Simulation summary

With HSE06, we obtain for substitutional Hg on the Ga site (Hg_Ga) in beta-gallium oxide (#12) (charge +1, spin 1, on the Ga site with 6 O at a mean 2.00 Å, about Cs symmetry, nucleus: O with 2 Ga at 1.86 to 1.97 Å and 1 Hg at 2.15 Å, 2.15 Å from the atom with the most spin, mean of 2 alike) a Np↑ − Np↓ in the atom's PAW sphere of 0.288 electrons. With HSE06, we obtain for a Hf–vacancy defect pair (Hf_Y–V_Y) in cubic yttrium oxide (#206) (charge -1, spin 1/2, on the Y site with 6 O at a mean 2.28 Å and the Y site with 6 O at a mean 2.28 Å, about C1 symmetry, nucleus: O with 3 Y at 2.14 to 2.21 Å, 3.18 Å from the atom with the most spin) (remark: this charge is never the stable one) a Np↑ − Np↓ in the atom's PAW sphere of 0.021 electrons. Calculations on Hf on Al's site next to Mg on Al's site in wurtzite AlN (P63mc) (charge +1, spin 1/2, about Cs symmetry, nucleus: N with 4 Al at 1.89 to 1.90 Å, 2.89 Å from the atom with the most spin, mean of 2 alike) with HSE06 yield a Np↑ − Np↓ in the atom's PAW sphere of 0.044 electrons. With HSE06, we obtain for a Si–Y defect pair (Si_Al–Y_Al) in sapphire (alumina) (charge 0, spin 1/2, about C3 symmetry, nucleus: O with 2 Al at 1.77 to 1.79 Å and 1 Y at 2.17 Å, 2.35 Å from the atom with the most spin, mean of 3 alike) (remark: this charge is never the stable one) a Np↑ − Np↓ in the atom's PAW sphere of 0.073 electrons. Calculations on La on Zr's site next to interstitial H in monoclinic ZrO2 (P21/c) (charge +1, spin 1/2, about C1 symmetry, nucleus: O with 1 O at 2.10 Å and 4 Zr at 2.22 to 2.45 Å, 2.1 Å from the atom with the most spin) with HSE06 (remark: a lower, rearranged state exists) yield a Np↑ − Np↓ in the atom's PAW sphere of 0.387 electrons. With HSE06, we obtain for F on O's site next to interstitial H in HfO2 (Pca21) (charge -1, spin 1/2, on the O site with 3 Hf at a mean 2.10 Å, about C1 symmetry, nucleus: O with 3 Hf at 2.07 to 2.15 Å, 2.07 Å from the atom with the most spin) (remark: this charge is never the stable one; the electron may be partly the host's own) a Np↑ − Np↓ in the atom's PAW sphere of 0.021 electrons.